DFT results

beta-Ga2O3 (C2/m), interstitial Zn, charge +2, no free-carrier scattering, 1e20 defects/cm³, averaged over directions by PBEsol (partly with r2SCAN force constants) + T-matrix and Boltzmann transport (remark: the same calculation in r2SCAN missed its lab check on dopants that give free carriers; the defect's scattering is probably a little low; probably a little high, from the phonon mesh) -> lattice thermal conductivity reduction at room temperature 28 %, increase in inverse thermal conductivity at room temperature 23 m K/kW
cubic In2O3, Pb(In) defect, In site with C2 symmetry, charge state +1, free-carrier scattering neglected, defect concentration 1 × 10²⁰ cm⁻³ by PBEsol (partly with r2SCAN force constants) + T-matrix and Boltzmann transport (remark: the same calculation in r2SCAN missed its lab check on dopants that give free carriers; the defect's scattering is probably a little low) -> lattice thermal conductivity reduction at room temperature 8.0 %, increase in inverse thermal conductivity at room temperature 6.8 m K/kW
corundum (Al2O3), Fe(i) defect, 1 × 10^20 defects per cm^3, each with charge +1 and 3 unpaired electrons, no scattering by free carriers, mean over crystal directions by HSE06 (partly with r2SCAN force constants) + T-matrix and Boltzmann transport (remark: the same calculation in r2SCAN missed its lab check on dopants that give free carriers; the defect's scattering is probably a little low; leaves out scattering by the defect's spin or reorientation) -> lattice thermal conductivity reduction at room temperature 28 %, increase in inverse thermal conductivity at room temperature 10 m K/kW
4H-SiC, W(C) defect, 4H polytype, C(h) site, +3 charge state, 1 unpaired electron, off-site W akin to an interstitial adjacent to a vacancy, 1×10^20 cm⁻³ defects, no phonon–carrier scattering, directional average by r2SCAN + T-matrix and Boltzmann transport (remark: this method missed its lab check on dopants that give free carriers; the defect's scattering is probably a little low; leaves out scattering by the defect's spin or reorientation) -> lattice thermal conductivity reduction at room temperature 80 %, increase in inverse thermal conductivity at room temperature 9.3 m K/kW
B4 ZnO, Pt(Zn) defect, -1 charge state with 1 unpaired electron, Pt relaxed away from the lattice site, without free-carrier scattering, 1e20 defects per cm³, orientationally averaged by PBEsol (partly with r2SCAN force constants) + T-matrix and Boltzmann transport (remark: the same calculation in r2SCAN missed its lab check on dopants that give free carriers; the defect's scattering is probably a little low; leaves out scattering by the defect's spin or reorientation) -> lattice thermal conductivity reduction at room temperature 59 %, increase in inverse thermal conductivity at room temperature 31 m K/kW